the gas-phase reaction MnF2 → MnF + F by a collision-limit estimate on CCSD(T)//PBE0-D3(BJ) (remark: not checked against measurements) -> common logarithm of an upper bound on the high-pressure-limit rate constant in s⁻¹ at 200 °C -42.6, common logarithm of an upper bound on the high-pressure-limit rate constant in s⁻¹ at 300 °C -32.3, common logarithm of an upper bound on the high-pressure-limit rate constant in s⁻¹ at 400 °C -25.0
the gas-phase reaction Sc(dmae)3 → Sc(dmae)2 + dmae, dmae: 2-dimethylaminoethoxo by a collision-limit estimate on ωB97M(2)//PBE0-D3(BJ) (remark: not checked against measurements; the functionals disagree widely) -> common logarithm of an upper bound on the high-pressure-limit rate constant in s⁻¹ at 200 °C -37.3, common logarithm of an upper bound on the high-pressure-limit rate constant in s⁻¹ at 300 °C -27.0, common logarithm of an upper bound on the high-pressure-limit rate constant in s⁻¹ at 400 °C -19.8
the gas-phase reaction [Mg(OMe)2]2 → 2 Mg(OMe)2 by a collision-limit estimate on ωB97M(2)//PBE0-D3(BJ) (remark: not checked against measurements) -> common logarithm of an upper bound on the high-pressure-limit rate constant in s⁻¹ at 200 °C -14.5, common logarithm of an upper bound on the high-pressure-limit rate constant in s⁻¹ at 300 °C -9.1, common logarithm of an upper bound on the high-pressure-limit rate constant in s⁻¹ at 400 °C -5.3
gas-phase reaction [AlCl2(NEt2)]2 → 2 AlCl2(NEt2) by a collision-limit estimate on CCSD(T)//PBE0-D3(BJ) (remark: not checked against measurements) -> common logarithm of an upper bound on the high-pressure-limit rate constant in s⁻¹ at 200 °C -8.7, common logarithm of an upper bound on the high-pressure-limit rate constant in s⁻¹ at 300 °C -3.6, common logarithm of an upper bound on the high-pressure-limit rate constant in s⁻¹ at 400 °C 0.0
gas-phase reaction Lu(OiPr)3 → Lu(OiPr)2 + OiPr by a collision-limit estimate on PBE0-D3(BJ) (remark: not checked against measurements) -> common logarithm of an upper bound on the high-pressure-limit rate constant in s⁻¹ at 200 °C -28.7, common logarithm of an upper bound on the high-pressure-limit rate constant in s⁻¹ at 300 °C -20.5, common logarithm of an upper bound on the high-pressure-limit rate constant in s⁻¹ at 400 °C -14.6
gas-phase reaction Si(SiMe3)(OMe)3 → Si(OMe)3 + SiMe3 by a collision-limit estimate on ωB97M(2)//PBE0-D3(BJ) (remark: not checked against measurements) -> common logarithm of an upper bound on the high-pressure-limit rate constant in s⁻¹ at 200 °C -18.7, common logarithm of an upper bound on the high-pressure-limit rate constant in s⁻¹ at 300 °C -12.1, common logarithm of an upper bound on the high-pressure-limit rate constant in s⁻¹ at 400 °C -7.4
gas-phase reaction InCl2(iPr-amd) → InCl2 + iPr-amd, iPr-amd: N,N'-diisopropylacetamidinato by a collision-limit estimate on ωB97M-V//PBE0-D3(BJ) (remark: not checked against measurements) -> common logarithm of an upper bound on the high-pressure-limit rate constant in s⁻¹ at 200 °C -19.1, common logarithm of an upper bound on the high-pressure-limit rate constant in s⁻¹ at 300 °C -12.2, common logarithm of an upper bound on the high-pressure-limit rate constant in s⁻¹ at 400 °C -7.3
the gas-phase reaction W(PF3)6 → W(PF3)5 + PF3 by a collision-limit estimate on ωB97M-V//PBE0-D3(BJ) (remark: not checked against measurements) -> common logarithm of an upper bound on the high-pressure-limit rate constant in s⁻¹ at 200 °C -2.2, common logarithm of an upper bound on the high-pressure-limit rate constant in s⁻¹ at 300 °C 1.8, common logarithm of an upper bound on the high-pressure-limit rate constant in s⁻¹ at 400 °C 4.7
gas-phase reaction TaF4Cl → TaF4 + Cl by a collision-limit estimate on CCSD(T)//PBE0-D3(BJ) (remark: not checked against measurements) -> common logarithm of an upper bound on the high-pressure-limit rate constant in s⁻¹ at 200 °C -28.5, common logarithm of an upper bound on the high-pressure-limit rate constant in s⁻¹ at 300 °C -20.5, common logarithm of an upper bound on the high-pressure-limit rate constant in s⁻¹ at 400 °C -15.0
the gas-phase reaction SiMe2F2 → SiMe2F + F by a collision-limit estimate on ωB97M(2)//PBE0-D3(BJ) (remark: not checked against measurements) -> common logarithm of an upper bound on the high-pressure-limit rate constant in s⁻¹ at 200 °C -57.1, common logarithm of an upper bound on the high-pressure-limit rate constant in s⁻¹ at 300 °C -44.1, common logarithm of an upper bound on the high-pressure-limit rate constant in s⁻¹ at 400 °C -34.9
gas-phase reaction [ZnH(OtBu)]2 → 2 ZnH(OtBu) by a collision-limit estimate on ωB97M-V//PBE0-D3(BJ) (remark: not checked against measurements) -> common logarithm of an upper bound on the high-pressure-limit rate constant in s⁻¹ at 200 °C 0.4, common logarithm of an upper bound on the high-pressure-limit rate constant in s⁻¹ at 300 °C 3.7, common logarithm of an upper bound on the high-pressure-limit rate constant in s⁻¹ at 400 °C 6.0
gas-phase reaction CuCl2 → CuCl + Cl by a collision-limit estimate on PBE0-D3(BJ) (remark: not checked against measurements) -> common logarithm of an upper bound on the high-pressure-limit rate constant in s⁻¹ at 200 °C -13.3, common logarithm of an upper bound on the high-pressure-limit rate constant in s⁻¹ at 300 °C -8.1, common logarithm of an upper bound on the high-pressure-limit rate constant in s⁻¹ at 400 °C -4.5